DFT results

| compound | space group | theory | result |
|---|---|---|---|
| Ba₂Mg₁₂Zn₅ | R3̄m | DFT (r2SCAN) | nearest neighbours (Zn–Zn) 2.64 Å; nearest neighbours (Mg–Zn) 2.86 Å; nearest neighbours (Ba–Mg) 3.63 Å |
| Tb4Sb3 | I-43d | r2SCAN+rVV10 | nearest neighbours (Tb–Sb) 3.06 Å |
| AgBi2SnSe4 | P2/m | r2SCAN+rVV10 | nearest neighbours (Ag–Se) 2.92 Å; nearest neighbours (Bi–Se) 2.94 Å; nearest neighbours (Sn–Se) 2.95 Å |
| V2SiTe4 | P21/c | r2SCAN+rVV10 | nearest neighbours (Si–Te) 2.65 Å; nearest neighbours (V–Si) 2.68 Å |
| Sc₂Sb | P4/nmm | DFT (r2SCAN) | nearest neighbours (Sc–Sb) 2.94 Å; nearest neighbours (Sc–Sc) 2.98 Å |
| Sr₂ZnBi₅ | I4mm | r2SCAN+rVV10 | nearest neighbours (Zn–Bi) 2.95 Å; nearest neighbours (Bi–Bi) 3.44 Å; nearest neighbours (Sr–Bi) 3.51 Å |
| MnTa₂Se₅ | Cmcm | r2SCAN+rVV10 | nearest neighbours (Mn–Se) 2.38 Å; nearest neighbours (Ta–Se) 2.55 Å |
| Sc₂ZrNiCu₂Ga₃ | Amm2 | DFT (r2SCAN) | nearest neighbours (Ni–Ga) 2.48 Å; nearest neighbours (Cu–Ga) 2.58 Å; nearest neighbours (Sc–Cu) 2.73 Å; nearest neighbours (Zr–Cu) 2.74 Å |
| TaMnFe4 | F-43m | DFT (r2SCAN) | nearest neighbours (Fe–Fe) 2.39 Å; nearest neighbours (Mn–Fe) 2.81 Å; nearest neighbours (Ta–Fe) 2.81 Å |
| CaMg₆Al | Amm2 | DFT (r2SCAN) | nearest neighbours (Mg–Mg) 3.09 Å; nearest neighbours (Mg–Al) 3.13 Å; nearest neighbours (Ca–Al) 3.18 Å |
| ScRhIn | Pnma | DFT (r2SCAN) | nearest neighbours (Rh–In) 2.67 Å; nearest neighbours (Sc–Rh) 2.69 Å |
| SrTiO3 | P63/mmc | DFT (r2SCAN) | nearest neighbours (Ti–O) 1.90 Å; nearest neighbours (Sr–O) 2.64 Å |